DFT results

Calculations on δ2-MoN (at 10 GPa) with GGA-PBE yield a unit cell dimension a of 2.830 Å, a unit-cell parameter c of 5.656 Å, a density of 9.308 g/cm³, an average nearest-neighbour interatomic distance of 2.161 Å and a minimum distance from Mo to any other atom of 2.161 Å. In the lab, MoN (phase not stated) at ambient pressure shows a density of 9180 kg/m³.
With optB86b-vdW+U, we obtain for NiRbP₃O₉ (R3, #146) (on the lattice of KNiP3O9) a net spin moment of 0.1 μB/atom.